S on the Sn site in platinum tin sulfide Pt2SnS6 (space group C2/m) was studied in r2SCAN+rVV10 with HSE06 band edges (remark: further charges may be stable), where its free-to-bound emission linewidth at 300 K (electron capture in charge state +1) equals 0.22 eV.

O substituting for P in zinc tin phosphide ZnSnP14 (space group Pnma) (8d site (0.14, 0.05, 0.12)) was studied in r2SCAN with HSE06 band edges, where its full width at half maximum of the emission band at 300 K for hole capture at charge -1 equals 0.40 eV.